When the Sn_Si–S_Si complex in Si (net spin 0 μB at charge +2 and 1 μB at charge +1) is calculated with HISS (remark: other motions may carry the capture; such barriers missed their lab check, and real ones can be far lower), the Marcus capture barrier (electron capture at charge +2) is 1.99 eV.
We ran r2SCAN+rVV10//rev-vdW-DF2 on BH2F* → BH2* + F* on W(110) (remark: not checked against measurements) and found that its reaction energy (each species adsorbed separately) is -0.34 eV.
We ran transition-state theory on rev-vdW-DF2//r2SCAN+rVV10 on MoO2Cl2 adsorbed on a full inhibitor layer of (dimethylamino)trimethylsilane (bound by SiMe3(NMe2) → SiC5H14N* + ½ H2; 2.0 per nm²), less one molecule per cell, on clean Mo(110) (1.54 nm² cell, gas at 10 Pa) (remark: not checked against measurements; with estimated vibrations) and found that its log10 of the equilibrium fractional coverage by the intact molecule, ignoring reactions (400 °C) is 0.0.
When cleavage through a sheet of Be on Al sites in the (111) plane of Al (Fm-3m) (3.63 Be per nm² or 1 per 4 primitive cells of the plane, neutral cell, cut between atomic planes 2.30 Å apart) is calculated with r²SCAN, the traction (at a rigid opening of 0.25 Å) is 11.9 GPa, the traction (at a rigid opening of 0.45 Å) is 14.8 GPa, the traction (at a rigid opening of 0.51 Å) is 14.9 GPa, the traction (at a rigid opening of 0.65 Å) is 14.3 GPa, the traction (at a rigid opening of 0.9 Å) is 11.6 GPa and the traction (at a rigid opening of 1.4 Å) is 6.41 GPa.
We ran ωB97M(2)//PBE0-D3(BJ) on the gas-phase reaction SiMeCl3 + HF → SiMeFCl2 + HCl (remark: not checked against measurements; the barrier from the reactants' complex may be much higher) and found that its activation enthalpy at 298 K (one step, from separated reactants) is 122.3 kJ/mol.
When an isolated system of one neutral boron atom and one neutral bismuth atom (lowest electronic state found, head-on collision, by centre-of-mass energy) is calculated with scalar-relativistic MP2 (remark: not checked against measurements), the distance of closest approach (at 300 eV) is 0.657 Å and the distance of closest approach (at 1000 eV) is 0.4425 Å.
We ran CCSD(T)//ωB97X-D3(BJ) on the gas-phase dissociative ionization e⁻ + HfCl3(OMe) → HfCl2(OMe)⁺ + Cl + 2 e⁻ (remark: not checked against measurements) and found that its thermochemical threshold energy at 0 K is 12.41 eV.
We ran ωB97M-V//ωB97X-D3(BJ) on the gas-phase dissociation TiCl3(NEt2)⁻ → TiCl2(NEt2)⁻ + Cl (remark: not checked against measurements) and found that its dissociation energy at 0 K is 4.94 eV.
When Ge_i in HfZrO4 (Pc, No. 7) (an ordered alloy, in the lowest form on its migration path) is calculated with PBEsol (remark: a rival form or path lies close; not checked against measurements), the relaxation volume (charge 0) is 14.9 Å³.
When the CsCl-type NiAl(110) / about 10 Å of melt-quenched Ta3SiN2 / CsCl-type NiAl(110) junction (mean of 3 small samples, listed from the bottom up, close-packed rows parallel) is calculated with r2SCAN + Landauer transport (remark: this method missed its lab check on sharp joins of pure metals; a learned potential made the glass), the specific resistance is 3.34 fΩ m².
We ran r2SCAN with semicore states on an O atom (bonded to 3 Ga at 1.85 to 1.99 Å) in amorphous InGaZnO4 quenched at 270 K/ps (defect-free, quenched sample 6) (remark: such values missed their lab check; a learned potential made the glass) and found that its quadrupole coupling C_Q of ¹⁷O is 3.87 MHz.
When V_O with 2 added H near the a-HfO2/a-InGa3Zn2O8 interface (2.5 Å into the amorphous InGa3Zn2O8 from interface 1) is calculated with HSE06 (remark: one site in one model; shallow levels aren't counted; the passivant doesn't stay bonded at the defect; includes a wider rearrangement of the stack), the stable charge with the Fermi level at the VBM of amorphous InGa3Zn2O8 is 4 e and the stable charge with the Fermi level at the CBM of amorphous InGa3Zn2O8 is 2 e.
We ran PBE0-D3(BJ) on the gas-phase reaction Mn(iPrCp)2 → Mn(iPrCp) + iPrCp (remark: not checked against measurements; the functionals disagree widely; a ground state's spin is unsure) and found that its bond dissociation enthalpy at 298 K is 254.2 kJ/mol and its reaction entropy at 298 K and 1 bar is 253 J/(mol K).
When an F atom (bonded to Ta, and to Ru of the surface; one of 3 alike) of intact adsorbed TaF5 on bare Ru(0001) (coverage 0.99 per nm²) is calculated with PBEsol ΔSCF on r2SCAN+rVV10 geometries (remark: its lab check passed, but had no case like this), the core-level F 1s binding energy (from the Fermi level, calibrated to one measured line) is 684.45 eV.
When gaseous GaMe2(NHtBu) (name: (tert-butylamido)dimethylgallium) is calculated with ωB97M-V//ωB97X-D3(BJ) (remark: not checked against measurements), the adiabatic ionization energy is 7.66 eV.
We ran r2SCAN+rVV10//rev-vdW-DF2 on the reaction Pt(CH3)2(cod)* → Pt(cyclo[CH2CH2CHCHCH2CHCHCH])(CH3)2* + H* on Si-terminated PtSi(011) (axes b < a < c) (cod: 1,5-cyclooctadiene) (remark: the same calculation in rev-vdW-DF2 missed its lab check; it probably has a faster way to split) and found that its activation barrier from the adsorbed reactant is 1.46 eV and its energy of the transition state relative to the gas-phase reactant is -1.03 eV.